Calculated properties

At the DFT-PBEsol level, the band of the twist of SiH2 bonded to two Si (mixed with the rock of SiH3 bonded to Si; one mode per cell) at the reacting site before the step Si2H5* → SiH* + SiH4(g) (at two bonded surface atoms (Si-Si2H5 and Si-H)) on otherwise H-passivated (110) surface of Si (cell area 1.3 nm²) (remark: not checked against measurements; rough, from few k-points) shows an I$_{IR}$ per cell (in-plane, x + y) of 28 km/mol. At the rev-vdW-DF2 level, the band of the O-H stretch of weakly hydrogen-bonded OH bonded to Si (one mode per cell) at the reacting site after the step O-H* + HfCp(NMe2)3 → O-Hf(C5H5)(NMe2)2* + HNMe2 on Q³ α-cristobalite SiO$_2$(101) surface (4.9 SiOH nm⁻²) (cell area 1.6 nm²) (remark: not checked against measurements; the product may have lower forms) shows an IR intensity per cell with the field normal to the surface of 0.0 km/mol.